DFT results

Task: estimate the r2SCAN result for tetragonal O4RuW(001) surface (#113) (slab thickness = 11.3 Å).
Answer: ionization energy 5.72 eV

Q: What does LDA give for rhombohedral F4NaY(11-20) surface (#166) (slab thickness = 7.7 Å)?
A: The ionization energy is 7.75 eV.

Q: What does HSE06 give for the (100) surface of HgGeSe2 (Pmn21) (3.9 Å film)?
A: The ionization energy is 6.01 eV.

Q: What does r2SCAN give for the (010) surface of In4AlSb5 (Cm) (9.1 Å film)?
A: The ionization energy is 4.86 eV.

Q: What does HSE06@PBE give for tetragonal AlLiO2(001) surface (#92) (slab thickness = 9.4 Å)?
A: The ionization energy is 7.65 eV.

Task: estimate the PBE result for rhombohedral BiF4Na(11-20) surface (#166) (slab thickness = 4.1 Å).
Answer: ionization energy 6.87 eV

Task: estimate the PBEsol result for the (100) surface of GeSnO4 (Cmmm) (9.8 Å film).
Answer: ionization energy 7.77 eV

Task: estimate the r2SCAN result for a 2D sheet of Se6Sn2Ti.
Answer: ionization energy 5.94 eV

Task: estimate the PBEsol result for the (001) surface of anatase HfO2 (I41/amd) (7.8 Å film).
Answer: ionization energy 5.98 eV

Q: What does rev-vdW-DF2 give for a 2D sheet of 2H-SSeW (#186) (2-layer stack) (remark: doubtful)?
A: The ionization energy is 4.43 eV.

Q: What does SCAN give for a 2D sheet of hexagonal Ga2SeTe (#186) (3-layer stack) (remark: doubtful)?
A: The ionization energy is 5.70 eV.

Q: What does HSE06@PBE give for the (11-20) surface of TlYS2 (R-3m) (5.9 Å film)?
A: The ionization energy is 4.72 eV.